We ran r2SCAN on interstitial Cu in Ta2N in P-31m (remark: not checked against measurements) and found that its Cu defect formation energy (reference: elemental bulk Cu) is 4.38 eV.
We ran PBEsol on rescaled r2SCAN geometries on N bound to the Ti vacancy in tetragonal TiAl in P4/mmm (N next to 2 Al and 3 Ti, including the vacancy's formation, N taken from N2 gas, removed Ti referred to the pure element) (remark: not checked against measurements; run without spin, though r2SCAN would give the crystal moments; a site further from the vacancy may bind it more) and found that its E_sol (no ZPE) is -0.46 eV and its dissolution energy with r2SCAN zero-point correction is -0.44 eV.
When an Cd atom dissolved interstitially in amorphous SiO2 (charge +2, Fermi level at mid-gap, mean over cells' lowest sites) is calculated with DD-PBE0 on r2SCAN geometries (remark: not checked against measurements; a learned potential made the glass), the E_sol vs. isolated Cd atom is 0.77 eV.
We ran r2SCAN on an Cu atom dissolved interstitially in amorphous GeS2 (charge -1, Fermi level at mid-gap, mean over cells' lowest sites) (remark: not checked against measurements; a learned potential made the glass; the guest binds to a flaw of the glass in some cells) and found that its solution energy with respect to elemental bulk Cu is -0.37 eV and its E_sol vs. isolated Cu atom is -4.26 eV.
We ran RPBE on r2SCAN geometries on an extra Ir atom in amorphous TiSi (relaxed from the largest voids, mean over sites) (remark: not checked against measurements; a learned potential made the glass) and found that its solution energy with respect to elemental bulk Ir is -1.34 eV.
When Ti substituting for Ni (TiNi) in orthorhombic NiSi in Pnma is calculated with RPBE on r2SCAN geometries (remark: not checked against measurements), the defect formation energy of dissolved Ti, chemical potentials fixed by bulk Ti and bulk Ni is 1.19 eV.
We ran r2SCAN on interstitial B in TiN in Fm-3m (most stable site, B next to 3 N and 1 Ti, B taken from α-rhombohedral B) (remark: not checked against measurements) and found that its E_sol (no ZPE) is 5.35 eV.
When an interstitial Al atom (Al_i) in cubic TaC in Fm-3m is calculated with RPBE on r2SCAN geometries (remark: not checked against measurements), the Al defect formation energy (reference: elemental bulk Al) is 8.00 eV.
We ran r2SCAN+rVV10 on r2SCAN geometries on an interstitial Cd atom in fluorinated silicate glass (SiOF) containing 7% F (charge +1, Fermi level at mid-gap, mean over cells' lowest sites) (remark: not checked against measurements; the glass is a bond-switching model) and found that its solution energy with respect to elemental bulk Cd is 1.57 eV and its E_sol vs. isolated Cd atom is 0.24 eV.
When C bound to the Ru vacancy in cubic RuSi in Pm-3m (C next to 2 Si and 3 Ru, including the vacancy's formation, C taken from CH4 with release of H2, removed Ru referred to the pure element) is calculated with RPBE on rescaled r2SCAN geometries (remark: not checked against measurements), the E_sol (no ZPE) is 5.69 eV and the dissolution energy with r2SCAN zero-point correction is 5.17 eV.
We ran RPBE on r2SCAN geometries on Al substituting for N (AlN) in cubic ZrN in Fm-3m (remark: not checked against measurements) and found that its Al impurity formation energy, referenced to bulk Al and N2 is 7.18 eV.
When an Cu atom dissolved interstitially in amorphous La2O3 (charge +2, Fermi level at mid-gap, mean over cells' lowest sites) is calculated with DD-PBE0 on r2SCAN geometries (remark: not checked against measurements; a learned potential made the glass; the glass settled further in some cells), the E_sol vs. isolated Cu atom is -1.94 eV.
We ran PBEsol on r2SCAN geometries on W substituting for Ta (WTa) in hexagonal TaN in P-6m2 (rich limits set by the pure elements or spontaneous vacancies, ignoring other compounds) (remark: not checked against measurements) and found that its E_sol(W), Ta-rich, μ_W = E_bulk(W) is 1.56 eV and its E_sol(W), N-rich, μ_W = E_bulk(W) is -1.11 eV.
We ran r2SCAN on r2SCAN+rVV10 geometries on one triplet O2 molecule in hydrogenated amorphous silicon carbon nitride (SiCN:H) with 39 at.% H (model composition Si36N22C28H54) (at one cell's lowest site, centred 2.69 Å from the nearest atom of the undisturbed glass, closest contact O to H 2.53 Å) (remark: not checked against measurements; the glass is a bond-switching model; the search can miss sites where the gas takes an electron or reacts) and found that its ΔE_sol (free gas → dissolved state, negative if exothermic) is -0.08 eV.
We ran RPBE on rescaled r2SCAN geometries on vacancy-trapped phosphorus in cubic W in Im-3m (P next to 14 W, including the vacancy's formation, P taken from PH3 with release of H2) (remark: not checked against measurements) and found that its E_sol (no ZPE) is 1.47 eV and its dissolution energy with r2SCAN zero-point correction is 1.26 eV.
When Br trapped at a vacancy of Cu in CuAl2 in I4/mcm (Br next to 6 Al and 2 Cu, one Al atom moved from its own site to a site of Cu, including the vacancy's formation, Br taken from Br2 gas, removed Cu referred to the pure element) is calculated with r2SCAN (remark: not checked against measurements), the E_sol (no ZPE) is 2.53 eV and the solution energy E_sol including zero-point energy is 2.54 eV.
We ran PBEsol on r2SCAN geometries on an interstitial In atom in fluorinated silicate glass (SiOF) containing 7% F (charge +2, Fermi level at mid-gap, mean over cells' lowest sites) (remark: not checked against measurements; the glass is a bond-switching model) and found that its solution energy with respect to elemental bulk In is 3.95 eV and its E_sol vs. isolated In atom is 1.23 eV.
When interstitial Ga in amorphous SiBCN containing 8% H (charge 0, mean over cells' lowest sites) is calculated with PBEsol on r2SCAN geometries (remark: not checked against measurements; the glass is a bond-switching model; the guest binds to a flaw of the glass in some cells; the glass settled further in some cells), the solution energy with respect to elemental bulk Ga is 0.36 eV and the E_sol vs. isolated Ga atom is -2.71 eV.
We ran r2SCAN on an interstitial C atom (C_i) in cubic PtAl2 in Fm-3m (most stable site, C next to 1 Pt and 4 Al, host Pt displaced off the lattice sites, C taken from CH4 with release of H2) (remark: not checked against measurements; a lower, broken-up form of the interstitial isn't counted) and found that its E_sol (no ZPE) is 4.07 eV and its solution energy E_sol including zero-point energy is 3.51 eV.
We ran optB86b-vdW on r2SCAN geometries on an interstitial Ni atom (Ni_i) in orthorhombic Mo2C in Pbcn (remark: not checked against measurements) and found that its Ni defect formation energy (reference: elemental bulk Ni) is 3.01 eV.
We ran rev-vdW-DF2 on r2SCAN+rVV10 geometries on one H2O molecule in amorphous SiO2 network averaging 1/6 OH group per Si atom (model stoichiometry Si36O75H6) (at one cell's lowest site, centred 2.45 Å from the nearest atom of the undisturbed glass, closest contact O to H 1.73 Å) (remark: not checked against measurements; the glass is a bond-switching model) and found that its ΔE_sol (free gas → dissolved state, negative if exothermic) is -0.67 eV.
We ran r2SCAN on r2SCAN+rVV10 geometries on one Ne atom in a-SiOCN containing 11 at.% H (Si40O40N18C10H14 cell) (at one cell's lowest site, centred 2.88 Å from the nearest atom of the undisturbed glass, closest contact Ne to H 2.87 Å) (remark: not checked against measurements; the glass is a bond-switching model) and found that its ΔE_sol (free gas → dissolved state, negative if exothermic) is -0.05 eV.
We ran r2SCAN on an La atom dissolved interstitially in amorphous TiO2 (charge +3, Fermi level at mid-gap, mean over cells' lowest sites) (remark: not checked against measurements; a learned potential made the glass) and found that its solution energy with respect to elemental bulk La is -9.30 eV and its E_sol vs. isolated La atom is -13.23 eV.
We ran PBE0-D3(BJ) on r2SCAN+rVV10 geometries on one NO molecule in hydrogenated amorphous carbon (a-C:H) with 36% H (modelled as C96H54) (at one cell's lowest site, centred 2.25 Å from the nearest atom of the undisturbed glass, closest contact O to H 2.31 Å) (remark: not checked against measurements; the glass is a bond-switching model; the search can miss sites where the gas takes an electron or reacts) and found that its ΔE_sol (free gas → dissolved state, negative if exothermic) is -0.13 eV.